DFT results

Ca1 Ge1 Sr1 in #62, temperature: 300, carriers: electrons, doping: 19 by r²SCAN => AMSET electron mobility along the second-best axis at 300 K 53 cm2/V·s, Fröhlich scattering fraction for electrons in the impurity-free crystal at 300 K 98 %, inverse electron lifetime due to polar phonons in the impurity-free crystal at 300 K 52.6 per ps, μe (n = 10¹⁹ cm⁻³, 300 K, AMSET) 180 cm2/V·s, electrical conductivity at an electron concentration of 10¹⁹ cm⁻³ and 300 K (AMSET) 289 S/cm, AMSET power factor at 300 K and optimal electron doping along the most favourable axis 22.3 μW/(cm K²)
Ga2 Si1 Te1 in #122, temperature: 300, carriers: electrons, doping: 19 by r²SCAN => AMSET electron mobility along the second-best axis at 300 K 342 cm2/V·s, Fröhlich scattering fraction for electrons in the impurity-free crystal at 300 K 82 %, inverse electron lifetime due to polar phonons in the impurity-free crystal at 300 K 14.7 per ps, μe (n = 10¹⁹ cm⁻³, 300 K, AMSET) 153 cm2/V·s, electrical conductivity at an electron concentration of 10¹⁹ cm⁻³ and 300 K (AMSET) 245 S/cm, AMSET power factor at 300 K and optimal electron doping along the most favourable axis 65.0 μW/(cm K²)